Computed values

When a freestanding (111)-oriented cubic Fm-3m ZrO2 thin film with a thickness of 8 cation layers (bare, held to its symmetry) is calculated with one-shot HSE06 on r²SCAN+rVV10 orbitals and geometries (remark: this method missed its lab check; keeps its phase only while its symmetry is held; the k-mesh can miss a band edge), the ionisation energy (from the bulk band edge, mean of both faces) is 7.87 eV.

We ran RPBE//rev-vdW-DF2 on CH3CHOH on Ru(0001) with preadsorbed ethylbenzene (1.3 molecules/nm²) (1.59 nm² cell, PhEt: ethylbenzene) (remark: the same calculation in rev-vdW-DF2 missed its lab check on clean surfaces; the clean surface's cell may differ in width) and found that its change in adsorption energy from the clean surface (positive if weaker) is 0.21 eV.

When La-substituted wurtzite AlN (25% cation-site substitution) (stress-free, one quasi-random Al36La12N48 cell) is calculated with HSE06 on r²SCAN+rVV10 geometries (remark: this method missed its lab check), the calculated band gap (counting any defect levels) is 3.10 eV.

When TS2 of the aqueous Si(NH2)2(OH)-NHSiH3 + H2O reaction assisted by H3PO4 (Si–N cleavage, cluster model of SiN_x) (3 further explicit waters, etchant at 1 mol/L, associative path; at this point: 2 H transfers) is calculated with ωB97M-V/SMD//B3LYP-D4, the Si-N Wiberg bond order (bond to the leaving group) is 0.73, the intrinsic atomic orbital charge on the central Si is 1.76 e and the intrinsic atomic orbital charge on the leaving N is -1.17 e.

When an F atom (bonded to C, and to Ir of the surface) of intact adsorbed hexafluorobutadiene on Ir(111) slab with a p(2×2) array of O adatoms in threefold fcc positions (¼ monolayer) (coverage 0.98 per nm²) is calculated with PBEsol ΔSCF on r²SCAN+rVV10 geometries (remark: not checked against measurements; at best metastable, as a reacted form is lower; a bond of the surface opens), the core-level F 1s binding-energy shift (relative to F bonded to C in gaseous C4F6, 1.31 Å from its heavy neighbour, after adding the adsorbate-free surface's work function) is -4.11 eV.

We ran LDA on r²SCAN+rVV10 geometries on an unsupported (100) nanosheet comprising 6 cationic layers of orthorhombic Pbcn-HfO2 (indexed on a 4.9 × 5.7 × 5.2 Å cell, with 1 HF taken up on each face per 30 Å² cell) (remark: not checked against measurements) and found that its surface energy (mean of both faces, relative to the crystal and free HF at 0 K) is 0.63 J/m², its energy relative to the bulk monoclinic (P21/c) phase and free HF at 0 K is 379.8 meV per cation, its energy of the crystal that it was cut from relative to the bulk monoclinic (P21/c) phase is 184.9 meV per cation and its energy change from the bare film (per HF taken up, negative if favorable) is -2.771 eV.

We ran ωB97X-D3(BJ) on gaseous B(vinyl)Cl2 (name: dichloro(vinyl)borane) and found that its B-C distance (center to ligand) is 1.543 Å, its B-Cl distance (center to ligand) is 1.752 Å, its smallest C-B-Cl angle is 120 degrees, its largest C-B-Cl angle is 122 degrees and its Cl-B-Cl angle is 118 degrees.

We ran LAK on r²SCAN geometries on an O atom (bonded to 2 Ga and 1 Zn; 3.00 Å from the defect) at an O vacancy (charge 0; the missing O was bonded to 1 In, 2 Ga and 1 Zn; nearest metals Ga at 1.7 Å, Ga at 1.7 Å, Zn at 1.8 Å, In at 2.7 Å and Ga at 3.2 Å) in non-crystalline In–Ga–Zn oxide with [In]:[Ga]:[Zn] = 1:3:6 (remark: such values missed their lab check; a learned potential made the glass) and found that its quadrupole coupling C_Q of ¹⁷O is 4.67 MHz.

We ran a collision-limit estimate on CCSD(T)//PBE0-D3(BJ) on the gas-phase reaction BH2(NMe2) → BH(NMe2) + H (remark: not checked against measurements) and found that its log10 of an upper bound on the high-pressure rate constant in s⁻¹ (200 °C) is -31.9, its log10 of an upper bound on the high-pressure rate constant in s⁻¹ (300 °C) is -23.3 and its log10 of an upper bound on the high-pressure rate constant in s⁻¹ (400 °C) is -17.2.

We ran r²SCAN+rVV10 on aniline adsorbed on amorphous SiO2 slab bearing 4.1 surface Si-CH3 groups per nm² (1.45 nm² cell) (remark: one patch of a glass that a learned potential made; the slab may have a lower form) and found that its shortest distance from the molecule's H to the surface's O is 2.39 Å and its net Bader charge of the adsorbed molecule is 0.03 e.

When the Cr–Y pair (neutral atoms, isolated) (lowest electronic state found, classical scattering by the repulsive part of the potential, Cr striking Y at rest, by laboratory energy) is calculated with scalar-relativistic r²SCAN (remark: not checked against measurements), the nuclear stopping cross section (at 158 eV) is 278 eV Å², the nuclear stopping cross section (at 475 eV) is 529 eV Å², the nuclear stopping cross section (at 1585 eV) is 974 eV Å² and the nuclear stopping cross section (at 4755 eV) is 1470 eV Å².

We ran HSE06 (relaxed in HSE06) + transition-state theory with r²SCAN prefactors on hydrogen interstitial (H_i) in a-InGaZnO4 quenched at a rate of 270 K/ps (168-atom sample no. 8) (remark: a learned potential made the glass; the activation energy is too high, to judge by measurements) and found that its log10 of the defect's diffusivity in cm²/s (at 100 °C, Fermi level at the conduction band minimum, with trapping at charge -1) is -16.3, its log10 of the defect's diffusivity in cm²/s (at 200 °C, Fermi level at the conduction band minimum, with trapping at charge -1) is -13.2, its log10 of the defect's diffusivity in cm²/s (at 300 °C, Fermi level at the conduction band minimum, with trapping at charge -1) is -11.2 and its log10 of the defect's diffusivity in cm²/s (at 400 °C, Fermi level at the conduction band minimum, with trapping at charge -1) is -9.8.